At the r2SCAN with independent particles and r2SCAN's gap level, NaBaPdH$_{3}$ (P6$_{3}$/mmc, no. 194) shows a high-frequency dielectric constant ε$_{∞}$ in the independent-particle approximation of 5.79 and a polarization-dependent absorption edge shift of 0.32 eV.